First-principles data

Q: What does r²SCAN give for Ruddlesden-Popper Ba₂ZrO₄?
A: The lattice mismatch strain with Ge(001) for the best simple match that retains symmetry is 4.4 %.